First-principles data

Crystal & Space group & Method & Energy of mixing from Pd and Ir in the Fm-3m structure [meV/atom] \\
\hline
tetragonal PdIr & P4/mmm & PET-OMat-S (machine-learned potential) & 170.7 \\